First-principles data

Li2Mg2O3 in R-3m | HSE06 hybrid DFT | computed least direct gap: 6.66 eV
2H-CuScO2 in P63/mmc, (10-10) surface | r2SCAN meta-GGA | ionization potential: 4.91 eV
Be₃SiPS₂Br₃ in I2₁2₁2₁ | r2SCAN+rVV10 | density: 3.30 g/cm³ | energy above competing phases: 48 meV/atom | cohesive energy: 3.99 eV/atom
CuCrO4 in P-1, (100) surface | r2SCAN+U+rVV10 | ionization potential: 7.60 eV
W₂Re₃O₂N₈H₅(010) surface in Cm | r2SCAN+rVV10 | surface energy: 3.23 J/m²
Ti2Se3S3 in Pm | r2SCAN meta-GGA | volume: 20.8 Å³ per atom
Ca₁₆Hf₁₅TeO₄₈ in P1̄ | GGA-PBEsol | formation energy: -3.33 eV per atom
Be₂Ga₂V₆O₂₀·H₂O in P1 | r2SCAN meta-GGA | computed band gap: 2.51 eV
LaW4B4 in P42/n, (100) surface | r2SCAN meta-GGA (remark: perhaps lowered by a distortion) | surface energy: 2.39 J/m²
AlNbI₈ in Cmcm | HSE06 hybrid DFT | computed least direct gap: 1.55 eV | computed band gap with spin-orbit coupling: 1.40 eV
Ge7As5 in C2/m | r2SCAN meta-GGA | density: 3.93 g/cm³ | energy above competing phases: 15 meV/atom | cohesive energy: 3.49 eV/atom
KSr₂LaGe₂Se₂S₆(010) surface in P1̄ | r2SCAN+rVV10 | ionization potential: 6.15 eV